When the (210) surface of TiCoP (Pnma) (ending in P over Ti) is calculated with r²SCAN, the tensile surface stress averaged over directions is 2.5 N/m.
We ran r2SCAN+rVV10 on the antifluorite PtK2Br6(111) surface (top layer KBr3, then Pt) and found that its tensile surface stress averaged over directions is 0.1 N/m.
When the SbTe2Se6(40-1) surface (C2/m) (top layer Se, then Te, Se, Se and Sb) is calculated with r2SCAN+rVV10, the tensile surface stress averaged over directions is -0.2 N/m.
When the Sc11Si10(110) surface (I4/mmm) (top layer half a plane of Si, then 2 Si and ScSi2) is calculated with r²SCAN, the tensile surface stress averaged over directions is 1.8 N/m.
We ran r²SCAN on the CoTiAs(001) surface (Pnma) (top layer Co, then As) and found that its tensile surface stress averaged over directions is 2.4 N/m.
When the FeWB(001) surface (Pnma) (top layer Fe, then B) is calculated with r²SCAN, the tensile surface stress averaged over directions is 4.0 N/m.
We ran r²SCAN on the Al3Os2(101) surface (I4/mmm) (top layer half a plane of Al, then Al and Os) and found that its tensile surface stress averaged over directions is 3.0 N/m.
We ran r²SCAN on the L12 GaFe3(110) surface (top layer half a plane of Fe, then FeGa) and found that its tensile surface stress averaged over directions is 2.1 N/m.
When the Pt2CaSi2(101) surface (P4/nmm) (top layer half a plane of Ca, then PtSi) is calculated with r²SCAN, the tensile surface stress averaged over directions is 1.4 N/m.
When the FeHfP(001) surface (Pnma) (top layer Fe, then P) is calculated with r²SCAN, the tensile surface stress averaged over directions is 1.0 N/m.
We ran r²SCAN on the CrPdO2(10-11) surface (R-3m) (top layer half a plane of Pd, then O) and found that its tensile surface stress averaged over directions is 1.4 N/m.
We ran r²SCAN on the Zn2Ca(011) surface (Imma) (top layer Ca, then Zn) and found that its tensile surface stress averaged over directions is 0.6 N/m.
We ran r2SCAN+rVV10 on the Au2BaSiSe4(001) surface (I222) (top layer Au, then 2 Se) and found that its tensile surface stress averaged over directions is 1.0 N/m.
When the Al2FeMn(101) surface (I4/mmm) (top layer half a plane of Mn, then Al) is calculated with r²SCAN, the tensile surface stress averaged over directions is 2.5 N/m.
When the (011) surface of HoZn2 (Imma) (ending in HoZn over Zn) is calculated with r²SCAN, the tensile surface stress averaged over directions is 0.9 N/m.
We ran r²SCAN on the AgZrMg4(101) surface (P4/mmm) (top layer Mg, then Mg and ZrAg) and found that its tensile surface stress averaged over directions is 1.3 N/m.
We ran r²SCAN on the (001) surface of La2Al2Ge3 (C2/m) (ending in La over Ge) and found that its tensile surface stress averaged over directions is -0.3 N/m.
We ran r²SCAN on the AuSrBaGe2Si(111) surface (Fmmm) (top layer AuGe, then BaSr) and found that its tensile surface stress averaged over directions is 0.3 N/m.
We ran r²SCAN on the PtNi2(11-2) surface (C2/m) (top layer PtNi2, then PtNi2) and found that its tensile surface stress averaged over directions is 2.3 N/m.
When the Zr3Te4(20-1) surface (C2/m) (top layer Te, then Te and Zr) is calculated with r2SCAN+rVV10, the tensile surface stress averaged over directions is 0.5 N/m.
When the Co2La3B2N3(110) surface (I4/mmm) (top layer half a plane of Co, then La3B2N3) is calculated with r²SCAN, the tensile surface stress averaged over directions is 2.2 N/m.
We ran r²SCAN on the Al3CuP2Se2(001) surface (P-4m2) (top layer half a plane of Cu, then Se) and found that its tensile surface stress averaged over directions is -0.1 N/m.
When the Pt3Ta(100) surface (Pmmn) (top layer Pt3Ta, then Pt3Ta) is calculated with r²SCAN, the tensile surface stress averaged over directions is 3.7 N/m.
When the AlPtEr(101) surface (Pnma) (top layer ErPt, then Er) is calculated with r²SCAN, the tensile surface stress averaged over directions is 2.1 N/m.